Computed values

ordered Mg₀.₂₅Zn₀.₇₅Se (P4̄3m), O-for-Se substitution (O_Se), an ordered alloy by DD-RSH-CAM → distance from the O atom to its nearest neighbour, Mg (charge 0) 2.00 Å, displacement of the O atom from the lattice site (charge 0) 0.04 Å